{"formula": "monoclinic Ag3VO4", "case": "Li interstitial", "xc": "DFT-r2SCAN", "remark": "may include the filling of a band", "binding energy for single-Li insertion [eV]": 1.58, "single-Li insertion potential [V]": 1.58}
{"formula": "orthorhombic NbVO5", "sg": "Pnma, No. 62", "case": "Li interstitial", "xc": "DFT-r2SCAN", "remark": "may include the filling of a band", "binding energy for single-Li insertion [eV]": 2.34, "single-Li insertion potential [V]": 2.34}
{"formula": "La16CuIr7O48", "sg": "P-1", "case": "interstitial Li", "xc": "DFT-r2SCAN", "binding energy for single-Li insertion [eV]": 4.36, "single-Li insertion potential [V]": 4.36, "change in cell volume induced by one extra lithium atom [Å3]": -1.4, "change in total magnetic moment of the cell on adding one Li atom [Bohr magnetons]": 0.00}
{"formula": "chromatite (CaCrO4)", "case": "Li interstitial", "xc": "DFT-r2SCAN", "remark": "may include the filling of a band", "binding energy for single-Li insertion [eV]": 2.08, "single-Li insertion potential [V]": 2.08}